Computed values

1. C + Bi system (two neutral atoms in free space), lowest electronic state found, relative to the separate atoms: scalar-relativistic LDA (remark: not checked against measurements) interaction potential at an internuclear distance of 0.2 Å 7891.5 eV, interaction potential at an internuclear distance of 0.25 Å 4925.5 eV, interaction potential at an internuclear distance of 0.3 Å 3228.8 eV, interaction potential at an internuclear distance of 0.35 Å 2189.5 eV, interaction potential at an internuclear distance of 0.4 Å 1539.8 eV, interaction potential at an internuclear distance of 0.45 Å 1115.8 eV
2. low-density amorphous structure of InGaZnO4 at 4.75 grams per cubic centimetre, O atom (bonded to 1 In and 2 Zn; 3.06 Å from the defect) at an O vacancy holding two H (charge 0; as two H on metals; the missing O was bonded to 2 In and 1 Zn; nearest metals In at 2.1 Å, In at 2.5 Å, Zn at 2.5 Å, Zn at 2.6 Å and Zn at 3.7 Å): r²SCAN (remark: not checked against measurements; a learned potential made the glass; with the core hole its sign may differ) initial-state O 1s core-level shift (CLS) from the mean O binding energy in the defect-free film -0.38 eV, O 1s binding energy shift in the initial-state approximation, relative to the same atom without the defect 0.06 eV
3. In2O3 (cubic, Ia-3) with 6.25% Zr occupancy of the In sublattice (1.9×10²¹ cm⁻³), periodic array of neutral dopants, site beside 6 O, at the undoped r2SCAN lattice, site symmetry 2, no spin-orbit coupling: r²SCAN (remark: the same calculation in HSE06 missed its lab check; another form is close in energy, and other methods may prefer it) theoretical dopant-induced band-gap change ΔE_g between host-derived band edges 0.216 eV
4. the sublimation In2(CH2SiMe3)4(OSiMe3)2(s) → In2(CH2SiMe3)4(OSiMe3)2(g) (CH2SiMe3 has SMILES C[Si](C)(C)[CH2-]), molecular crystal, space group P-1, 2 formula units per primitive cell: rev-vdW-DF2 (remark: this method missed its lab check on differences between like compounds; this functional's sublimation energies depend on the pseudopotentials) vibrationless sublimation energy Δ_subE at 0 K 160.8 kJ mol⁻¹, subl. enthalpy (298 K, ΔE_static − 2RT approximation) 155.9 kJ mol⁻¹, intermolecular cohesive energy (molecules fixed in their crystal conformation) 166.8 kJ mol⁻¹, energy change on relaxing an isolated molecule from its crystal geometry -6.0 kJ mol⁻¹
5. amorphous SiO2 with 4.1 OH/nm², tetrakis(ethylmethylamido)hafnium adsorbed on a full inhibitor layer of bis(dimethylamino)dimethylsilane (bound by SiMe2(NMe2)2 + H* → SiC4H12N* + C2H7N; 2.1 per nm²), 1.45 nm² cell: optB88-vdW//r2SCAN+rVV10 (remark: not checked against measurements; one patch of a glass that a learned potential made; the slab has a lower form) adsorption energy for molecular (undissociated) adsorption, negative if favorable -1.13 eV
6. In2O3 with an amorphous structure, In atom (bonded to 6 O; 2.54 Å from the defect) at interstitial H (charge -1; as H on metal; nearest metals In at 1.8 Å, In at 2.3 Å, In at 2.5 Å, In at 2.5 Å and In at 3.2 Å): r²SCAN (remark: not checked against measurements; a learned potential made the glass; usually not the lowest form at this charge; without the cell's charged background, about 0.2 eV higher per unit of positive charge; with the core hole its sign may differ) initial-state In 1s core-level shift (CLS) from the mean In binding energy in the defect-free film -0.35 eV, In 1s binding energy shift in the initial-state approximation, relative to the same atom without the defect 0.24 eV
7. amorphous Al2O3 with 7.2 OH/nm², reaction [C4H9O3P]H* + Hf(NMe2)4 → [C4H9O3P]Hf(NMe2)3* + HNMe2 (Hf(NMe2)4 = tetrakis(dimethylamido)hafnium) at a full inhibitor layer of butylphosphonic acid (bound by BuPO3H2 + OH* → PC4H10O3* + H2O; 5.4 per nm²), less one molecule per cell,, 1.11 nm² cell, gas at 10 Pa: transition-state theory on rev-vdW-DF2//r2SCAN+rVV10 (remark: not checked against measurements; an upper limit; one patch of a glass that a learned potential made; the reference layer relaxed to a lower form; the slab has a lower form; with estimated vibrations) log10 of the reaction probability per surface collision at 250 °C 0.0
8. β-Ga2O3 in C2/m, complex of a magnesium-for-gallium substitution and a gallium interstitial, charge +2, on the Ga site with 4 O at 1.84 to 1.87 Å and the Ga site with 6 O at 1.94 to 2.07 Å, atom: O with 3 Ga at 1.88 to 2.03 Å and 1 Mg at 1.98 Å, 2.0 Å from the defect: r²SCAN ground-state Bader charge of O -1.36 e, shift in the QTAIM atomic charge of O from its value in the defect-free crystal -0.05 e